DFT results

BiScO$_{4}$ (P2/c, #13), (001) surface, top layer a half layer of O, then a half layer of O and BiSc
functional: r²SCAN
O surface-atom displacement along the outward normal, referenced to the slab center: -1.38 Å

niobium(IV) fluoride (NbF$_{4}$) (I4/mmm, #139), (001) surface, top layer F, then NbF$_{2}$
functional: r²SCAN+rVV10
F surface-atom displacement along the outward normal, referenced to the slab center: -0.01 Å

NaErCl$_{4}$ (P2/c, #13), (100) surface, top layer a half layer of Na, then Cl
functional: r²SCAN+rVV10
Na surface-atom displacement along the outward normal, referenced to the slab center: -0.75 Å

AgInSbS$_{4}$ (Imma, #74), (011) surface, top layer a half layer of In, then Ag
functional: r²SCAN
In surface-atom displacement along the outward normal, referenced to the slab center: 0.30 Å

Ca4Nb2O9 (P21/c), (10-3) surface, ending in O over CaNb2O4
functional: r²SCAN
O surface-atom displacement along the outward normal, referenced to the slab center: 0.18 Å

MnFe$_{5}$Al$_{6}$ (Cmmm, #65), (132) surface, top layer MnFe$_{5}$Al$_{6}$, then MnFe$_{5}$Al$_{6}$
functional: r²SCAN
Al surface-atom displacement along the outward normal, referenced to the slab center: 0.18 Å
Fe surface-atom displacement along the outward normal, referenced to the slab center: -0.13 Å
Mn surface-atom displacement along the outward normal, referenced to the slab center: 0.09 Å

Cd$_{3}$BeTe$_{4}$ (I$\bar{4}$2m, #121), (001) surface, top layer a half layer of Cd, then 2 Te
functional: r²SCAN+rVV10
Cd surface-atom displacement along the outward normal, referenced to the slab center: -1.37 Å

Li3PrBi2 (P-3m1), (0001) surface, ending in half a plane of Li over Li and Bi
functional: r²SCAN
Li surface-atom displacement along the outward normal, referenced to the slab center: -0.52 Å